Calculated properties

zirconium niobium fluoride ZrNbF6 [Fm-3m, cubic], -3% biaxial strain in the (001) plane by PBEsol => ρ_calc 3.744 g/cm3, avg. NN distance r_NN 2.014 Å, d_min(Zr–first shell) 2.000 Å, longest Zr bond length in the first coordination shell 2.068 Å, perpendicular strain ε_⊥ along the (001) normal 0.487 %
zinc tin oxide ZnSn3O4 [P4mm, tetragonal] by HSE06@PBE => computed smallest valence-to-conduction band gap at the same k-point 2.257 eV